Calculations on the (100) surface of Ba3Sr2Ca intermetallic (Cmmm, orthorhombic) (thickness t = 6.6 Å) with r2SCAN meta-GGA yield an average nearest-neighbor distance ⟨dNN⟩ of 4.040 Å, a film thickness measured between the outermost atomic centers of 5.655 Å and a shortest interatomic distance of 3.929 Å.
With r2SCAN+D3(BJ)-ATM, we obtain for TiCu2Ga intermetallic (Fm-3m, cubic) a calculated energy band gap of 0.00 eV.
With DFT (PBEsol), we obtain for Fe6Co4PdNi intermetallic (P2/m, monoclinic) a density of electronic states g(E) within roughly 0.4 eV on either side of the Fermi level of 0.964 states/eV per atom, a degree of spin polarisation around EF of -65.76 % and a maximum site-projected spin moment of 2.788 μB.
With HSE06 hybrid DFT, we obtain for Sc2Co3Pt intermetallic (R-3m, rhombohedral) (remark: doubtful) a ΔHf of -0.68 eV per atom.